Computed values

Nb-doped TiO2 glass (14 cation % Nb)
functional: r2SCAN+rVV10
remark: a learned potential made the glass
density: 4.097 g/cm3
elastic modulus (E): 122.020 GPa
mean cationic coordination number ⟨CN⟩: 5.689
mean nearest-neighbour bond distance: 1.949 Å
ΔE_f: -3.221 eV/atom

Al/Mg-doped SiO2 glass (14 cation % Al and 9 cation % Mg)
functional: r2SCAN+rVV10
remark: a learned potential made the glass
density: 2.348 g/cm3
elastic modulus (E): 71.931 GPa
mean cationic coordination number ⟨CN⟩: 4.071
mean nearest-neighbour bond distance: 1.682 Å
ΔE_f: -2.972 eV/atom

Si27.5La13.5O26.6N32.5 glass
functional: r2SCAN+rVV10
remark: a learned potential made the glass
density: 4.343 g/cm3
elastic modulus (E): 119.835 GPa
mean cationic coordination number ⟨CN⟩: 4.948
mean nearest-neighbour bond distance: 2.099 Å
ΔE_f: -2.186 eV/atom

Zr-Ta-Al-O glass (cation ratio Zr:Ta:Al = 52:25:23)
functional: r2SCAN+rVV10
remark: a learned potential made the glass
density: 5.806 g/cm3
elastic modulus (E): 121.438 GPa
mean cationic coordination number ⟨CN⟩: 5.890
mean nearest-neighbour bond distance: 2.037 Å
ΔE_f: -3.383 eV/atom

ITZO glass (Sn:In:Zn = 57:35:8)
functional: r2SCAN+rVV10
remark: a learned potential made the glass
density: 6.61 g/cm3

cobalt-yttrium-hafnium glass (73 at.% Co, 19 at.% Y and 8 at.% Hf)
functional: DFT-r2SCAN
remark: a learned potential made the glass
density: 8.10 g/cm3

Si23.6Sr11.2Al5.2O47.4N12.6 glass
functional: a learned potential
density: 3.190 g/cm3
number density n: 70.618 atoms/nm³
mean cationic coordination number: 4.860

cobalt-gallium-boron-carbon glass (59 at.% Co, 7 at.% Ga, 29 at.% B and 5 at.% C)
functional: DFT-r2SCAN
remark: a learned potential made the glass
density: 7.88 g/cm3

amorphous Zr63Si23Ba14 oxide
functional: r2SCAN+rVV10
remark: a learned potential made the glass
density: 4.752 g/cm3
elastic modulus (E): 95.910 GPa
mean cationic coordination number ⟨CN⟩: 5.995
mean nearest-neighbour bond distance: 2.188 Å
ΔE_f: -3.464 eV/atom

Hf-Si-Ta-O glass (cation ratio Hf:Si:Ta = 55:36:9)
functional: r2SCAN+rVV10
remark: a learned potential made the glass
density: 6.36 g/cm3

germanium-tellurium-selenium-sulfur glass (15 at.% Ge, 55 at.% Te, 6 at.% Se and 24 at.% S)
functional: r2SCAN+rVV10
remark: a learned potential made the glass
density: 4.739 g/cm3
elastic modulus (E): 17.427 GPa
average coordination number Z: 2.380
mean nearest-neighbour bond distance: 2.537 Å
ΔE_f: -0.042 eV/atom

manganese-boron-phosphorus glass (60 at.% Mn, 31 at.% B and 9 at.% P)
functional: DFT-r2SCAN
remark: a learned potential made the glass
density: 5.849 g/cm3
average coordination number Z: 11.07
mean nearest-neighbour bond distance: 2.438 Å
ΔE_f: -0.127 eV/atom

Bi-Al-Hf-O glass (cation ratio Bi:Al:Hf = 40:34:26)
functional: r2SCAN+rVV10
remark: a learned potential made the glass
density: 7.431 g/cm3
elastic modulus (E): 83.510 GPa
mean cationic coordination number ⟨CN⟩: 5.216
mean nearest-neighbour bond distance: 2.091 Å
ΔE_f: -2.629 eV/atom

In-Ge-Zn-Al-O glass (cation ratio In:Ge:Zn:Al = 53:22:13:12)
functional: r2SCAN+rVV10
remark: a learned potential made the glass
density: 5.73 g/cm3

Mg-doped Al2O3 glass (13 cation % Mg)
functional: r2SCAN+rVV10
remark: a learned potential made the glass
density: 3.10 g/cm3

amorphous Si15Sn9Se76
functional: r2SCAN+rVV10
remark: a learned potential made the glass
density: 4.082 g/cm3
elastic modulus (E): 14.272 GPa
average coordination number Z: 2.500
mean nearest-neighbour bond distance: 2.391 Å
ΔE_f: -0.240 eV/atom